the reaction cyclo[CH(O)CHCHCHCH]* → (Cp)* + O* on Mo(321) | harmonic transition-state theory on r²SCAN+rVV10//rev-vdW-DF2 (remark: the same calculation in rev-vdW-DF2 missed its lab check on barriers) | lg(k_fwd/s⁻¹) at 200 °C: 10.2 | lg(k_fwd/s⁻¹) at 300 °C: 10.7 | lg(k_fwd/s⁻¹) at 400 °C: 11.1 | log10 of the site-normalized backward rate constant in s⁻¹ at unit coverages, 300 °C: -7.9
the reaction RuO(dmpd)* → RuO* + dmpd* on Ru(0001), dmpd: 2,4-dimethylpentadienyl | harmonic transition-state theory on rev-vdW-DF2 (remark: this method missed its lab check on barriers; the barrier may be far too high, as the path may not begin at the reactant's lowest pose; an earlier saddle may be higher) | lg(k_fwd/s⁻¹) at 200 °C: 2.2 | lg(k_fwd/s⁻¹) at 300 °C: 4.0 | lg(k_fwd/s⁻¹) at 400 °C: 5.3 | log10 of the site-normalized backward rate constant in s⁻¹ at unit coverages, 300 °C: 2.7